Relaxed structures from a DFT study of interstitial N at the Σ5 (310)[001] symmetric tilt grain boundary in bcc Mo; one N atom per 0.31 nm² of boundary, pulled along its normal at 0 K with the lateral lattice held, 52-site bicrystal 5.2 Å across at its narrowest with boundaries 13 Å apart

They can include metastable forms, forms that only their symmetry keeps from distorting, and reference structures, such as a clean host or a free molecule. Many lattices were held, and may come from another functional. Learned potentials proposed many of the starting structures, and made any amorphous part.

A periodic cell (52 Mo and 2 N atoms), relaxed in r2SCAN with the lattice held, which leaves a compressive stress of 2.7 GPa along z:
54
Lattice="6.3104 0 0 -1.5776 4.9888 0 0 0 26.4283" pbc="T T T"
N 3.145 3.031 0.003
Mo 1.453 4.269 0.039
Mo 4.258 1.523 1.14
Mo 1.072 1.453 1.249
Mo -0.309 3.506 2.184
Mo 2.834 3.536 2.17
Mo 2.795 0.504 3.125
Mo 5.944 0.479 3.121
Mo 1.237 2.505 4.142
Mo 4.384 2.481 4.137
Mo -0.356 4.492 5.127
Mo 2.798 4.478 5.126
Mo -0.356 1.494 6.111
Mo 2.801 1.489 6.108
Mo 1.224 3.489 7.115
Mo 4.375 3.497 7.108
Mo 1.221 0.497 8.094
Mo 4.374 0.502 8.092
Mo -0.345 2.488 9.081
Mo 2.804 2.495 9.085
Mo 1.21 4.492 10.108
Mo 4.366 4.485 10.091
Mo 1.25 1.463 11.036
Mo 4.425 1.468 11.042
Mo -0.529 3.547 11.99
Mo 2.659 3.463 12.1
Mo -0.085 0.68 13.18
N 1.579 1.962 13.217
Mo 3.271 0.723 13.253
Mo 0.465 3.469 14.353
Mo 3.651 3.539 14.463
Mo 1.89 1.456 15.384
Mo 5.033 1.486 15.398
Mo -1.221 4.513 16.335
Mo 1.928 4.489 16.339
Mo 0.339 2.512 17.351
Mo 3.486 2.488 17.357
Mo 1.925 0.514 18.34
Mo 5.079 0.501 18.341
Mo 1.923 3.504 19.323
Mo 5.079 3.498 19.325
Mo 0.348 1.495 20.322
Mo 3.499 1.503 20.329
Mo 0.35 4.491 21.306
Mo 3.503 4.495 21.308
Mo 1.919 2.498 22.3
Mo 5.068 2.504 22.295
Mo 0.357 0.507 23.305
Mo 3.513 0.5 23.322
Mo 3.473 3.53 24.25
Mo 0.299 3.525 24.257
Mo 5.252 1.446 25.204
Mo 2.064 1.529 25.314
Mo 4.809 4.313 26.395

A periodic cell (52 Mo and 2 N atoms), relaxed in r2SCAN with the lattice held, which leaves a tensile stress of 9.5 GPa along z:
54
Lattice="6.3104 0 0 -1.5776 4.9888 0 0 0 27.2212" pbc="T T T"
N 3.148 3.047 0.007
Mo 1.453 4.275 0.039
Mo 4.235 1.548 1.167
Mo 1.056 1.47 1.303
Mo 2.818 3.559 2.238
Mo -0.328 3.528 2.265
Mo 2.786 0.526 3.225
Mo 5.934 0.503 3.228
Mo 1.222 2.521 4.273
Mo 4.369 2.498 4.266
Mo -0.371 4.502 5.287
Mo 2.784 4.488 5.281
Mo -0.369 1.499 6.297
Mo 2.786 1.491 6.293
Mo 1.209 3.484 7.326
Mo 4.361 3.494 7.319
Mo 1.207 0.486 8.335
Mo 4.36 0.492 8.328
Mo -0.36 2.47 9.347
Mo 2.79 2.478 9.352
Mo 1.203 4.47 10.403
Mo 4.359 4.46 10.385
Mo 1.234 1.445 11.358
Mo 4.404 1.439 11.362
Mo -0.549 3.528 12.335
Mo 2.643 3.439 12.475
Mo -0.079 0.651 13.566
Mo 3.268 0.714 13.649
N 1.574 1.943 13.617
Mo 0.487 3.442 14.778
Mo 3.668 3.52 14.913
Mo 1.905 1.431 15.849
Mo 5.051 1.461 15.876
Mo -1.212 4.487 16.839
Mo 1.936 4.463 16.836
Mo 0.353 2.491 17.877
Mo 3.5 2.469 17.884
Mo 1.939 0.501 18.891
Mo 5.093 0.488 18.897
Mo 1.936 3.499 19.904
Mo 5.092 3.491 19.907
Mo 0.362 1.496 20.93
Mo 3.513 1.506 20.937
Mo 0.362 4.498 21.938
Mo 3.516 4.504 21.946
Mo 1.933 2.512 22.963
Mo 5.082 2.52 22.958
Mo 0.364 0.531 23.997
Mo 3.52 0.521 24.014
Mo 3.488 3.546 24.969
Mo 0.318 3.552 24.973
Mo 5.271 1.463 25.945
Mo 2.081 1.551 26.087
Mo 4.8 4.34 27.177

A periodic cell (52 Mo and 2 N atoms), relaxed in r2SCAN with the lattice held, which leaves a tensile stress of 19.0 GPa along z:
54
Lattice="6.3104 0 0 -1.5776 4.9888 0 0 0 28.014" pbc="T T T"
N 3.154 3.067 0.015
Mo 1.459 4.286 0.038
Mo 4.204 1.578 1.193
Mo 1.021 1.491 1.359
Mo 2.798 3.589 2.31
Mo -0.349 3.556 2.351
Mo 5.919 0.534 3.343
Mo 2.773 0.557 3.326
Mo 1.204 2.543 4.404
Mo 4.351 2.523 4.397
Mo -0.388 4.52 5.448
Mo 2.766 4.507 5.436
Mo -0.386 1.511 6.483
Mo 2.769 1.501 6.477
Mo 1.192 3.487 7.535
Mo 4.344 3.499 7.529
Mo 1.19 0.484 8.571
Mo 4.344 0.491 8.56
Mo -0.378 2.462 9.608
Mo 2.772 2.471 9.612
Mo 4.348 4.444 10.673
Mo 1.192 4.457 10.693
Mo 1.218 1.434 11.673
Mo 4.38 1.419 11.676
Mo -0.581 3.518 12.674
Mo 2.619 3.423 12.852
Mo -0.07 0.631 13.943
Mo 3.27 0.715 14.045
N 1.573 1.932 14.022
Mo 0.523 3.422 15.2
Mo 3.708 3.509 15.366
Mo 1.929 1.41 16.317
Mo 5.077 1.443 16.358
Mo 1.955 4.443 17.333
Mo -1.192 4.466 17.35
Mo 0.377 2.477 18.404
Mo 3.524 2.456 18.411
Mo 1.961 0.492 19.444
Mo 5.115 0.48 19.455
Mo 1.958 3.499 20.484
Mo 5.113 3.488 20.49
Mo 0.383 1.5 21.536
Mo 3.535 1.512 21.542
Mo 0.383 4.508 22.567
Mo 3.537 4.516 22.578
Mo 1.955 2.528 23.619
Mo 5.105 2.537 23.615
Mo 3.534 0.543 24.7
Mo 0.379 0.555 24.68
Mo 0.347 3.58 25.684
Mo 3.509 3.565 25.679
Mo 5.307 1.481 26.681
Mo 2.107 1.577 26.858
Mo 4.795 4.371 27.949

A periodic cell (52 Mo and 2 N atoms), relaxed in r2SCAN with the lattice held, which leaves a tensile stress of 26.1 GPa along z:
54
Lattice="6.3104 0 0 -1.5776 4.9888 0 0 0 28.8069" pbc="T T T"
Mo 1.462 4.293 0.042
N 3.148 3.076 0.061
Mo 4.167 1.593 1.215
Mo 0.971 1.505 1.424
Mo -0.372 3.574 2.442
Mo 2.775 3.614 2.395
Mo 2.758 0.579 3.432
Mo 5.903 0.558 3.466
Mo 4.332 2.539 4.533
Mo 1.184 2.558 4.539
Mo -0.406 4.529 5.611
Mo 2.747 4.519 5.6
Mo -0.404 1.517 6.67
Mo 2.751 1.505 6.661
Mo 1.174 3.486 7.741
Mo 4.326 3.498 7.735
Mo 1.172 0.477 8.799
Mo 4.326 0.485 8.79
Mo -0.396 2.45 9.862
Mo 2.754 2.459 9.862
Mo 1.183 4.44 10.972
Mo 4.335 4.424 10.95
Mo 1.198 1.416 11.968
Mo 4.35 1.395 11.988
Mo -0.62 3.506 13.005
Mo 2.594 3.398 13.219
Mo -0.046 0.608 14.324
Mo 3.271 0.709 14.445
N 1.585 1.925 14.467
Mo 0.565 3.408 15.619
Mo 3.76 3.496 15.827
Mo 1.957 1.387 16.799
Mo 5.104 1.428 16.845
Mo 1.974 4.422 17.835
Mo -1.172 4.443 17.869
Mo 3.548 2.443 18.943
Mo 0.4 2.462 18.936
Mo 1.985 0.482 20.003
Mo 5.138 0.472 20.014
Mo 1.981 3.497 21.065
Mo 5.136 3.485 21.074
Mo 0.406 1.502 22.138
Mo 3.558 1.515 22.144
Mo 0.406 4.516 23.193
Mo 3.56 4.525 23.202
Mo 1.978 2.542 24.265
Mo 5.128 2.551 24.266
Mo 0.397 0.577 25.354
Mo 3.549 0.561 25.376
Mo 0.381 3.606 26.391
Mo 3.534 3.584 26.372
Mo 5.352 1.495 27.409
Mo 2.137 1.603 27.623
Mo 4.778 4.394 28.726

A periodic cell (52 Mo and 2 N atoms), relaxed in r2SCAN with the lattice held, which leaves a tensile stress of 24.4 GPa along z:
54
Lattice="6.3104 0 0 -1.5776 4.9888 0 0 0 29.5997" pbc="T T T"
Mo 0.586 3.868 0.181
Mo 3.75 4.158 0.347
N 2.252 2.553 0.532
Mo 3.772 1.147 1.29
Mo 0.681 1.161 1.318
Mo -0.916 3.126 2.395
Mo 2.248 3.201 2.563
Mo 2.257 0.141 3.495
Mo 5.423 0.14 3.498
Mo 0.676 2.112 4.582
Mo 3.842 2.096 4.551
Mo -0.89 4.067 5.624
Mo 2.263 4.07 5.656
Mo 2.268 1.045 6.7
Mo 5.425 1.052 6.718
Mo 0.699 3.012 7.747
Mo 3.854 3.013 7.734
Mo -0.875 4.97 8.813
Mo 2.279 4.967 8.832
Mo 2.285 1.968 9.908
Mo 5.442 1.966 9.906
Mo 0.714 3.912 10.925
Mo 3.868 3.909 10.921
Mo 0.737 0.941 12.036
Mo 3.88 0.946 12.034
Mo -0.843 2.693 12.994
Mo 2.345 2.669 13.172
Mo 4.09 1.367 15.334
N 2.38 2.678 15.421
Mo 0.847 1.076 15.481
Mo 0.966 3.983 16.399
Mo 4.006 3.967 16.364
Mo 2.461 1.931 17.541
Mo 5.627 1.982 17.459
Mo 2.459 4.946 18.497
Mo -0.696 4.95 18.544
Mo 0.888 2.968 19.598
Mo 4.053 2.951 19.621
Mo 2.48 0.97 20.665
Mo 5.638 0.971 20.655
Mo -0.671 3.957 21.741
Mo 2.483 3.966 21.709
Mo 0.91 1.97 22.776
Mo 4.066 1.966 22.794
Mo 0.915 4.97 23.828
Mo 4.072 4.965 23.842
Mo -0.65 2.953 24.929
Mo 2.491 2.972 24.888
Mo 0.923 0.972 25.967
Mo 4.091 0.967 25.96
Mo 0.973 3.94 26.984
Mo 4.078 3.959 27.038
Mo 2.469 2.118 28.083
Mo 5.486 1.643 28.243

A periodic cell (52 Mo and 2 N atoms), relaxed in r2SCAN with the lattice held, which leaves a tensile stress of 24.9 GPa along z:
54
Lattice="6.3104 0 0 -1.5776 4.9888 0 0 0 29.2033" pbc="T T T"
Mo 1.116 4.082 0.138
Mo 4.683 4.315 0.212
N 2.459 2.552 0.572
Mo 4.041 1.35 1.22
Mo 0.974 1.336 1.39
Mo -0.549 3.377 2.484
Mo 2.613 3.436 2.548
Mo 2.601 0.383 3.517
Mo 5.741 0.358 3.548
Mo 4.186 2.335 4.599
Mo 1.028 2.367 4.601
Mo -0.545 4.34 5.662
Mo 2.612 4.336 5.695
Mo 2.61 1.319 6.722
Mo 5.764 1.335 6.747
Mo 1.028 3.307 7.801
Mo 4.185 3.308 7.788
Mo 1.035 0.29 8.837
Mo 4.189 0.303 8.862
Mo -0.542 2.281 9.926
Mo 2.615 2.296 9.924
Mo 4.191 4.241 10.986
Mo 1.021 4.285 10.965
Mo 1 1.261 11.949
Mo 4.229 1.249 12.133
Mo 2.319 3.231 13.193
Mo -0.585 3.312 13.175
Mo 3.625 0.925 14.741
Mo 0.059 0.692 14.813
N 2.282 2.454 15.174
Mo 0.7 3.656 15.82
Mo 3.767 3.671 15.991
Mo 2.129 1.571 17.15
Mo 5.29 1.63 17.085
Mo -1.001 4.65 18.149
Mo 2.14 4.624 18.118
Mo 3.713 2.64 19.202
Mo 0.555 2.673 19.2
Mo 2.129 0.671 20.296
Mo 5.286 0.668 20.263
Mo -1.023 3.672 21.349
Mo 2.131 3.688 21.323
Mo 0.556 1.699 22.39
Mo 3.713 1.7 22.402
Mo 3.705 4.717 23.438
Mo 0.551 4.705 23.463
Mo 2.126 2.711 24.526
Mo 5.283 2.727 24.527
Mo 3.721 0.722 25.566
Mo 0.55 0.766 25.587
Mo 3.742 3.746 26.55
Mo 0.512 3.759 26.734
Mo 5.324 1.699 27.775
Mo 2.423 1.773 27.796

A periodic cell (52 Mo and 2 N atoms), relaxed in r2SCAN with the lattice held, which leaves a tensile stress of 23.8 GPa along z:
54
Lattice="6.3104 0 0 -1.5776 4.9888 0 0 0 29.0051" pbc="T T T"
Mo 1.144 4.092 0.115
Mo 4.686 4.343 0.166
N 2.476 2.563 0.558
Mo 4.06 1.366 1.185
Mo 0.986 1.351 1.369
Mo -0.535 3.387 2.447
Mo 2.623 3.451 2.521
Mo 2.613 0.394 3.483
Mo 5.755 0.37 3.511
Mo 4.197 2.349 4.556
Mo 1.038 2.38 4.558
Mo -0.533 4.354 5.616
Mo 2.624 4.352 5.651
Mo 2.622 1.336 6.672
Mo 5.776 1.35 6.698
Mo 4.196 3.324 7.737
Mo 1.04 3.325 7.751
Mo 1.047 0.31 8.778
Mo 4.202 0.321 8.803
Mo -0.531 2.3 9.862
Mo 2.626 2.313 9.86
Mo 1.034 4.305 10.908
Mo 4.203 4.265 10.921
Mo 1.015 1.275 11.88
Mo 4.24 1.265 12.041
Mo 2.355 3.262 13.097
Mo -0.585 3.357 13.113
Mo 3.589 0.912 14.617
Mo 0.048 0.661 14.668
N 2.256 2.442 15.06
Mo 0.672 3.639 15.687
Mo 3.746 3.653 15.871
Mo 5.268 1.617 16.949
Mo 2.109 1.554 17.023
Mo -1.022 4.634 18.013
Mo 2.12 4.61 17.985
Mo 3.695 2.625 19.061
Mo 0.536 2.655 19.058
Mo 5.266 0.651 20.118
Mo 2.109 0.653 20.153
Mo -1.043 3.655 21.2
Mo 2.111 3.669 21.174
Mo 0.537 1.68 22.239
Mo 3.693 1.679 22.253
Mo 0.531 4.684 23.306
Mo 3.686 4.695 23.281
Mo 2.106 2.692 24.362
Mo 5.263 2.704 24.365
Mo 0.53 0.74 25.423
Mo 3.699 0.7 25.41
Mo 3.717 3.73 26.382
Mo 0.493 3.74 26.544
Mo 5.318 1.649 27.614
Mo 2.378 1.742 27.6

A periodic cell (52 Mo and 2 N atoms), relaxed in PBEsol with the lattice held, which leaves a compressive stress of 2.9 GPa along z:
54
Lattice="6.2637 0 0 -1.5659 4.9519 0 0 0 26.233" pbc="T T T"
N 3.127 2.996 -0.001
Mo 1.437 4.218 0.035
Mo 4.236 1.504 1.125
Mo 1.062 1.444 1.231
Mo 2.819 3.513 2.143
Mo -0.304 3.489 2.173
Mo 2.779 0.505 3.099
Mo 5.905 0.482 3.101
Mo 1.232 2.485 4.106
Mo 4.355 2.463 4.102
Mo 2.783 4.446 5.08
Mo -0.348 4.459 5.086
Mo -0.348 1.484 6.062
Mo 2.785 1.479 6.059
Mo 4.348 3.471 7.05
Mo 1.22 3.464 7.056
Mo 1.218 0.495 8.032
Mo 4.346 0.497 8.026
Mo -0.338 2.472 9.01
Mo 2.789 2.476 9.013
Mo 1.209 4.453 10.022
Mo 4.339 4.45 10.007
Mo 4.397 1.455 10.948
Mo 1.249 1.447 10.956
Mo -0.511 3.521 11.895
Mo 2.648 3.438 12.003
Mo -0.099 0.702 13.074
N 1.567 1.954 13.116
Mo 3.257 0.732 13.151
Mo 0.458 3.447 14.241
Mo 3.632 3.506 14.347
Mo 1.875 1.438 15.259
Mo 4.998 1.461 15.289
Mo 1.915 4.445 16.216
Mo -1.211 4.468 16.217
Mo 0.339 2.488 17.218
Mo 3.462 2.465 17.223
Mo 1.911 0.505 18.197
Mo 5.042 0.491 18.203
Mo 1.91 3.472 19.175
Mo 5.043 3.466 19.179
Mo 0.347 1.479 20.166
Mo 3.474 1.487 20.173
Mo 0.348 4.453 21.142
Mo 3.476 4.455 21.148
Mo 1.906 2.475 22.13
Mo 5.033 2.479 22.126
Mo 0.355 0.5 23.123
Mo 3.485 0.497 23.139
Mo 0.298 3.496 24.065
Mo 3.445 3.503 24.072
Mo 5.206 1.429 25.011
Mo 2.046 1.512 25.12
Mo 4.792 4.249 26.191

A periodic cell (52 Mo and 2 N atoms), relaxed in PBEsol with the lattice held, which leaves a tensile stress of 9.5 GPa along z:
54
Lattice="6.2637 0 0 -1.5659 4.9519 0 0 0 27.02" pbc="T T T"
N 3.125 3.01 0.004
Mo 1.43 4.219 0.036
Mo 4.211 1.527 1.151
Mo 1.042 1.459 1.283
Mo 2.8 3.538 2.211
Mo -0.327 3.513 2.252
Mo 2.765 0.53 3.201
Mo 5.89 0.509 3.21
Mo 1.212 2.503 4.236
Mo 4.335 2.484 4.23
Mo -0.367 4.472 5.246
Mo 2.764 4.459 5.235
Mo -0.368 1.492 6.249
Mo 2.765 1.485 6.244
Mo 1.2 3.463 7.267
Mo 4.328 3.472 7.261
Mo 1.198 0.489 8.272
Mo 4.327 0.491 8.262
Mo -0.36 2.459 9.276
Mo 2.768 2.465 9.28
Mo 1.194 4.436 10.316
Mo 4.325 4.43 10.3
Mo 1.226 1.435 11.279
Mo 4.371 1.432 11.268
Mo -0.535 3.509 12.24
Mo 2.624 3.425 12.379
Mo -0.101 0.689 13.462
Mo 3.253 0.737 13.547
N 1.558 1.945 13.514
Mo 0.471 3.428 14.661
Mo 3.639 3.496 14.794
Mo 1.883 1.418 15.721
Mo 5.009 1.443 15.762
Mo -1.208 4.446 16.72
Mo 1.917 4.426 16.711
Mo 0.347 2.472 17.741
Mo 3.471 2.452 17.746
Mo 1.918 0.496 18.745
Mo 5.05 0.483 18.756
Mo 1.918 3.471 19.755
Mo 5.05 3.463 19.759
Mo 0.355 1.483 20.771
Mo 3.482 1.493 20.777
Mo 0.355 4.464 21.772
Mo 3.484 4.467 21.782
Mo 1.915 2.491 22.79
Mo 5.042 2.496 22.786
Mo 0.357 0.526 23.809
Mo 3.488 0.519 23.826
Mo 0.312 3.523 24.778
Mo 3.456 3.52 24.789
Mo 5.217 1.446 25.75
Mo 2.058 1.531 25.889
Mo 4.784 4.267 26.972

A periodic cell (52 Mo and 2 N atoms), relaxed in PBEsol with the lattice held, which leaves a tensile stress of 19.3 GPa along z:
54
Lattice="6.2637 0 0 -1.5659 4.9519 0 0 0 27.807" pbc="T T T"
N 3.127 3.015 0.013
Mo 1.428 4.209 0.036
Mo 4.181 1.54 1.173
Mo 1.011 1.467 1.337
Mo -0.35 3.531 2.331
Mo 2.778 3.556 2.282
Mo 2.75 0.549 3.303
Mo 5.873 0.531 3.323
Mo 1.191 2.516 4.366
Mo 4.314 2.499 4.36
Mo -0.387 4.481 5.404
Mo 2.745 4.47 5.39
Mo -0.388 1.496 6.434
Mo 2.745 1.487 6.428
Mo 1.18 3.459 7.474
Mo 4.308 3.469 7.468
Mo 1.178 0.478 8.507
Mo 4.308 0.483 8.494
Mo -0.381 2.444 9.536
Mo 2.746 2.451 9.539
Mo 1.179 4.417 10.604
Mo 4.31 4.408 10.585
Mo 1.205 1.42 11.592
Mo 4.344 1.407 11.583
Mo -0.567 3.492 12.578
Mo 2.596 3.411 12.755
Mo -0.094 0.674 13.848
Mo 3.257 0.743 13.941
N 1.557 1.935 13.917
Mo 0.502 3.41 15.076
Mo 3.672 3.483 15.241
Mo 1.905 1.393 16.186
Mo 5.034 1.419 16.235
Mo -1.19 4.419 17.227
Mo 1.933 4.401 17.206
Mo 3.493 2.434 18.27
Mo 0.369 2.451 18.263
Mo 1.939 0.48 19.294
Mo 5.07 0.469 19.307
Mo 1.938 3.462 20.332
Mo 5.071 3.454 20.337
Mo 0.375 1.481 21.372
Mo 3.504 1.491 21.378
Mo 0.375 4.467 22.398
Mo 3.505 4.472 22.411
Mo 1.937 2.499 23.443
Mo 5.065 2.506 23.44
Mo 0.373 0.542 24.488
Mo 3.504 0.533 24.507
Mo 0.339 3.542 25.486
Mo 3.478 3.53 25.495
Mo 5.25 1.457 26.481
Mo 2.087 1.539 26.658
Mo 4.778 4.276 27.75

A periodic cell (52 Mo and 2 N atoms), relaxed in PBEsol with the lattice held, which leaves a tensile stress of 22.7 GPa along z:
54
Lattice="6.2637 0 0 -1.5659 4.9519 0 0 0 28.594" pbc="T T T"
Mo 0.551 3.914 0.119
Mo 3.688 4.064 0.294
N 2.18 2.583 0.541
Mo 3.717 1.187 1.248
Mo 0.652 1.237 1.253
Mo -0.96 3.225 2.346
Mo 2.174 3.285 2.522
Mo 2.173 0.263 3.428
Mo 5.321 0.271 3.421
Mo 0.598 2.229 4.493
Mo 3.745 2.216 4.473
Mo -0.961 4.19 5.522
Mo 2.169 4.194 5.551
Mo 2.17 1.206 6.571
Mo 5.304 1.21 6.597
Mo 0.607 3.176 7.634
Mo 3.739 3.174 7.623
Mo 0.604 0.189 8.669
Mo 3.736 0.185 8.657
Mo 2.175 2.16 9.714
Mo 5.303 2.174 9.738
Mo 0.597 4.133 10.772
Mo 3.744 4.138 10.767
Mo 3.724 1.164 11.745
Mo 0.596 1.147 11.831
Mo 2.265 3.037 12.886
Mo -0.769 3.356 13.022
Mo 4.134 1.029 14.414
Mo 0.998 0.878 14.59
N 2.505 2.359 14.837
Mo 0.968 3.755 15.545
Mo 4.033 3.705 15.551
Mo 5.645 1.717 16.643
Mo 2.511 1.658 16.819
Mo -0.636 4.671 17.718
Mo 2.512 4.68 17.725
Mo 0.939 2.726 18.77
Mo 4.086 2.713 18.79
Mo 2.516 0.748 19.848
Mo 5.646 0.752 19.819
Mo -0.619 3.733 20.894
Mo 2.515 3.736 20.868
Mo 0.947 1.769 21.92
Mo 4.078 1.767 21.931
Mo 0.949 4.758 22.954
Mo 4.081 4.753 22.966
Mo -0.617 2.768 24.036
Mo 2.509 2.783 24.011
Mo 0.941 0.804 25.064
Mo 4.088 0.809 25.07
Mo 0.96 3.778 26.042
Mo 4.088 3.795 26.128
Mo 2.419 1.905 27.183
Mo 5.454 1.585 27.319

A periodic cell (52 Mo and 2 N atoms), relaxed in PBEsol with the lattice held, which leaves a tensile stress of 28.6 GPa along z:
54
Lattice="6.2637 0 0 -1.5659 4.9519 0 0 0 29.381" pbc="T T T"
Mo 0.557 3.898 0.168
Mo 3.698 4.144 0.354
N 2.206 2.603 0.561
Mo 3.717 1.218 1.312
Mo 0.657 1.255 1.33
Mo -0.945 3.233 2.438
Mo 2.19 3.296 2.585
Mo 2.191 0.276 3.541
Mo 5.336 0.278 3.536
Mo 0.616 2.239 4.632
Mo 3.761 2.226 4.605
Mo -0.946 4.195 5.68
Mo 2.185 4.196 5.7
Mo 2.187 1.205 6.748
Mo 5.32 1.211 6.774
Mo 0.623 3.17 7.831
Mo 3.755 3.17 7.812
Mo 0.62 0.18 8.885
Mo 3.754 0.174 8.877
Mo 2.197 2.142 9.964
Mo 5.32 2.159 9.983
Mo 0.618 4.111 11.034
Mo 3.76 4.112 11.026
Mo 0.641 1.12 12.123
Mo 3.743 1.139 12.064
Mo 2.251 2.917 13.233
Mo -0.744 3.335 13.313
Mo 4.136 1.044 14.86
Mo 0.995 0.798 15.045
N 2.487 2.339 15.253
Mo 0.975 3.724 16.003
Mo 4.035 3.688 16.021
Mo 5.638 1.709 17.129
Mo 2.502 1.645 17.276
Mo -0.643 4.664 18.227
Mo 2.502 4.666 18.233
Mo 0.932 2.716 19.296
Mo 4.077 2.702 19.323
Mo 2.508 0.745 20.391
Mo 5.639 0.747 20.37
Mo 2.506 3.737 21.438
Mo -0.627 3.731 21.464
Mo 0.938 1.772 22.503
Mo 4.07 1.771 22.521
Mo 0.94 4.768 23.567
Mo 4.073 4.762 23.575
Mo -0.627 2.783 24.673
Mo 2.496 2.8 24.654
Mo 0.933 0.83 25.716
Mo 4.075 0.83 25.724
Mo 0.95 3.802 26.755
Mo 4.052 3.821 26.813
Mo 2.443 2.024 27.924
Mo 5.435 1.607 28.003

A periodic cell (52 Mo and 2 N atoms), relaxed in PBEsol with the lattice held, which leaves a tensile stress of 24.1 GPa along z:
54
Lattice="6.2637 0 0 -1.5659 4.9519 0 0 0 29.7745" pbc="T T T"
Mo 0.75 3.293 0.492
N 2.365 1.945 0.641
Mo 3.903 3.441 0.599
Mo 0.81 0.63 1.537
Mo 3.813 0.608 1.548
Mo 5.452 2.563 2.623
Mo 2.322 2.626 2.738
Mo 0.759 4.578 3.644
Mo 3.901 4.564 3.68
Mo 3.896 1.57 4.734
Mo 0.751 1.589 4.756
Mo -0.81 3.542 5.786
Mo 2.323 3.543 5.802
Mo 2.322 0.553 6.841
Mo 5.455 0.56 6.863
Mo 0.76 2.522 7.892
Mo 3.892 2.523 7.885
Mo -0.807 4.477 8.943
Mo 2.323 4.483 8.949
Mo 2.32 1.525 10.031
Mo 5.46 1.509 10.021
Mo 0.761 3.498 11.049
Mo 3.892 3.487 11.037
Mo 0.759 0.514 12.064
Mo 3.906 0.534 12.091
Mo 5.466 2.285 13.132
Mo 2.342 2.473 13.161
Mo 3.943 1.66 15.379
Mo 0.79 1.513 15.486
N 2.328 3.008 15.529
Mo 0.88 4.345 16.436
Mo 3.882 4.323 16.424
Mo 5.505 2.39 17.511
Mo 2.37 2.327 17.626
Mo 3.934 0.375 18.532
Mo 0.791 0.389 18.568
Mo 0.796 3.383 19.621
Mo 3.942 3.364 19.644
Mo 2.37 1.41 20.69
Mo 5.502 1.411 20.674
Mo 2.37 4.399 21.729
Mo -0.763 4.392 21.751
Mo 0.8 2.429 22.772
Mo 3.933 2.43 22.779
Mo 2.369 0.47 23.837
Mo 5.499 0.475 23.831
Mo -0.768 3.443 24.909
Mo 2.372 3.428 24.918
Mo 0.8 1.465 25.924
Mo 3.931 1.454 25.936
Mo 0.786 4.418 26.979
Mo 3.934 4.438 26.951
Mo 2.351 2.48 28.048
Mo -0.773 2.667 28.02

A periodic cell (52 Mo and 2 N atoms), relaxed in PBEsol with the lattice held, which leaves a tensile stress of 29.5 GPa along z:
54
Lattice="6.2637 0 0 -1.5659 4.9519 0 0 0 29.5777" pbc="T T T"
Mo 0.644 3.915 0.321
Mo 3.766 4.176 0.335
N 2.309 2.604 0.573
Mo 0.751 1.24 1.34
Mo 3.823 1.236 1.317
Mo -0.853 3.235 2.481
Mo 2.285 3.301 2.606
Mo 2.285 0.285 3.573
Mo 5.429 0.284 3.567
Mo 3.858 2.233 4.649
Mo 0.716 2.245 4.67
Mo -0.849 4.201 5.723
Mo 2.283 4.198 5.734
Mo 2.285 1.211 6.795
Mo 5.416 1.216 6.813
Mo 0.719 3.173 7.872
Mo 3.851 3.173 7.86
Mo 0.716 0.18 8.931
Mo 3.849 0.173 8.924
Mo 2.294 2.141 10.025
Mo 5.413 2.162 10.036
Mo 0.72 4.112 11.084
Mo 3.854 4.115 11.085
Mo 3.836 1.139 12.139
Mo 0.744 1.122 12.172
Mo 2.304 2.865 13.308
Mo -0.78 3.318 13.332
Mo 0.93 0.763 15.123
Mo 4.056 1.025 15.113
N 2.388 2.335 15.361
Mo 0.875 3.702 16.108
Mo 3.946 3.7 16.13
Mo 5.55 1.704 17.271
Mo 2.413 1.638 17.394
Mo -0.732 4.655 18.357
Mo 2.412 4.655 18.362
Mo 0.838 2.706 19.438
Mo 3.98 2.694 19.46
Mo 2.413 0.741 20.523
Mo 5.545 0.738 20.512
Mo -0.719 3.723 21.602
Mo 2.411 3.728 21.584
Mo 0.845 1.766 22.649
Mo 3.977 1.766 22.662
Mo 0.847 4.766 23.714
Mo 3.98 4.759 23.719
Mo -0.717 2.777 24.825
Mo 2.401 2.798 24.814
Mo 0.842 0.824 25.874
Mo 3.976 0.827 25.875
Mo 0.86 3.8 26.929
Mo 3.952 3.819 26.959
Mo 5.477 1.617 28.124
Mo 2.394 2.072 28.098

A periodic cell (52 Mo and 2 N atoms), relaxed in RPBE with the lattice held, which leaves a compressive stress of 2.8 GPa along z:
54
Lattice="6.3545 0 0 -1.5886 5.0237 0 0 0 26.6131" pbc="T T T"
N 3.17 3.044 0.001
Mo 1.456 4.272 0.04
Mo 4.284 1.523 1.144
Mo 1.068 1.451 1.256
Mo -0.312 3.528 2.206
Mo 2.855 3.556 2.182
Mo 2.81 0.505 3.147
Mo 5.981 0.481 3.149
Mo 1.244 2.516 4.169
Mo 4.412 2.492 4.165
Mo -0.361 4.518 5.163
Mo 2.816 4.504 5.159
Mo 2.818 1.494 6.15
Mo -0.361 1.5 6.153
Mo 1.23 3.508 7.161
Mo 4.403 3.516 7.155
Mo 1.227 0.496 8.15
Mo 4.401 0.499 8.143
Mo -0.349 2.5 9.142
Mo 2.822 2.507 9.145
Mo 1.216 4.514 10.172
Mo 4.393 4.509 10.156
Mo 1.26 1.466 11.111
Mo 4.455 1.472 11.11
Mo -0.534 3.571 12.068
Mo 2.671 3.487 12.186
Mo -0.097 0.703 13.265
Mo 3.306 0.742 13.346
N 1.591 1.969 13.308
Mo 0.477 3.491 14.45
Mo 3.692 3.563 14.563
Mo 1.906 1.458 15.489
Mo 5.073 1.486 15.513
Mo -1.22 4.533 16.455
Mo 1.95 4.509 16.454
Mo 0.349 2.522 17.472
Mo 3.517 2.498 17.476
Mo 1.945 0.511 18.466
Mo 5.122 0.496 18.47
Mo 1.943 3.52 19.457
Mo 5.121 3.515 19.46
Mo 0.357 1.498 20.462
Mo 3.531 1.506 20.468
Mo 0.359 4.515 21.45
Mo 3.534 4.518 21.456
Mo 5.11 2.513 22.449
Mo 1.939 2.508 22.452
Mo 0.368 0.505 23.462
Mo 3.544 0.5 23.479
Mo 0.306 3.542 24.417
Mo 3.5 3.548 24.418
Mo 5.294 1.442 25.375
Mo 2.088 1.528 25.492
Mo 4.857 4.311 26.572
